Calculated properties

Ag6In2SnSb (P-6m2) by SevenNet-0 (machine-learned potential) -> lowest optical phonon at the zone centre (negative if imaginary) -28.27 cm⁻¹